DFT results

Task: estimate the r2SCAN result for AlCuSe4Zn2 (I-42m).
Answer: volume 22.1 Å³/atom

Task: estimate the r2SCAN result for Ba4Pd3Si16As4 (P-43n).
Answer: ΔE_f -0.38 eV/atom

Task: estimate the Meep, on r2SCAN result for NiAs-type PdTe.
Answer: WGP extinction ratio at 365 nm 12.4 dB and transmittance of the wire-grid polariser at a wavelength of 365 nm 61 %

Task: estimate the r2SCAN, with independent particles result for Cu2Li2ScTe4 (P-3m1) (gap: HSE06, wavelength: 248, period: 100, width: 30, height: 150).
Answer: film n at 248 nm 2.50 and optical constant k of the film at 248 nm 2.12